[r2SCAN] Li4SrBi2 (R-3m): electron DOS mass mde = 1.2 mₑ, effective density of states in the conduction band at 300 K = 3.1e+19 cm^-3, gap to the next-higher conduction band = 0.74 eV, mh = 0.38 mₑ, density of states effective mass of holes = 0.84 mₑ, NV (300 K) = 1.9e+19 cm^-3
[r2SCAN+rVV10] monoclinic Ba₂CuAuN (P2₁/m): D(EF) with spin-orbit interaction = 0.29 per eV per atom
[r2SCAN] Cs2Sb3O(PO4)3 (P-1): occupation n_5p per Cs atom = 6.0, centroid of the occupied Cs 5p PDOS (E_VBM = 0) = -6.56 eV, occupation n_5s per Sb atom = 1.6, centroid of the occupied Sb 5s PDOS (E_VBM = 0) = -5.87 eV, occupation n_5p per Sb atom = 1.5, centroid of the occupied Sb 5p PDOS (E_VBM = 0) = -3.96 eV
[r2SCAN] trigonal Nb₃GaCN (P3̄m1): shortest Nb–N distance = 2.18 Å, shortest Nb–C distance = 2.19 Å, shortest Nb–Ga distance = 2.83 Å
[r2SCAN+rVV10 shifted to the HSE06 gap] monoclinic CsAgYBr₅ (C2/c): long-wavelength index of refraction = 1.82, clamped-ion dielectric permittivity ε(∞) = 3.31, RI at 589 nm = 1.86, birefringence Δn at long wavelengths = 0.032, birefringence Δn at 589 nm = 0.037, Abbe number (νd) = 26
[r2SCAN] orthorhombic La₂AuSn₃ (Fmmm): unscreened free-carrier plasma energy ħω_p = 2.70 eV, lowest bare plasma energy over all polarisations = 2.30 eV, lowest plasmon excitation energy = 12.38 eV, −ε′/ε″ (633 nm) = 0.07, absorptance averaged over the solar spectrum in the opaque limit = 46 %, visible light transmittance of a 10 nm film = 29 %
[r2SCAN] trigonal Ag₃In₂SbSe₆ (P3̄m1): C11 = 108 GPa, C12 = 47.9 GPa, C13 = 43.9 GPa, C33 = 83.1 GPa, C44 = 15.7 GPa, C14 = -7.3 GPa
[r2SCAN] tetragonal SnMoO₄ (I4₁md): reflectance trough wavelength = 740 nm, reflectance at the dip = 6 %
[r2SCAN] tetragonal Zr₂CuSb₃ (P4̄m2): PDOS(EF) of zirconium 4d orbitals per eV per atom of Zr = 0.78, PDOS(EF) of copper 3d orbitals per eV per atom of Cu = 0.13, PDOS(EF) of antimony 5s orbitals per eV per atom of Sb = 0.007, PDOS(EF) of antimony 5p orbitals per eV per atom of Sb = 0.22
[r2SCAN] monoclinic KTlAgF₆ (C2): hull distance = 62 meV atom⁻¹, E_coh = 3.22 eV per atom, mass density = 4.68 g cm⁻³, E_form (SOC) = -1.978 eV per atom
[r2SCAN] tetragonal NbPt₁₄Zn (P4/mmm): unscreened free-carrier plasma energy ħω_p = 4.52 eV, lowest bare plasma energy over all polarisations = 3.94 eV, −ε′/ε″ (633 nm) = 0.54, absorptance averaged over the solar spectrum in the opaque limit = 27 %, visible light transmittance of a 10 nm film = 13 %, width of the hyperbolic region = 0.00 eV
[r2SCAN] tetragonal AgSn₂ (I4/mcm): E_form = 0.14 eV per atom
[r2SCAN+U] triclinic Cr₂TcAsO₆ (P1): V/N = 11.4 Å^3/atom
[r2SCAN] tetragonal HfPd₂Bi (P4/mmm): PDOS(EF) of hafnium 5d orbitals per eV per atom of Hf = 0.55, PDOS(EF) of palladium 4d orbitals per eV per atom of Pd = 0.15, PDOS(EF) of bismuth 6s orbitals per eV per atom of Bi = 0.037, PDOS(EF) of bismuth 6p orbitals per eV per atom of Bi = 0.27
[r2SCAN] SrCaIr2Si2 (P4mm): reflectance at 450 nm = 33 %, reflectance at 550 nm = 43 %, reflectance at 633 nm = 46 %, reflectance at 650 nm = 47 %
[r2SCAN] cubic Y₂NiRu (Fm3̄m): PDOS(EF) of yttrium 4d orbitals per eV per atom of Y = 0.25, PDOS(EF) of nickel 3d orbitals per eV per atom of Ni = 0.34, PDOS(EF) of ruthenium 4d orbitals per eV per atom of Ru = 0.28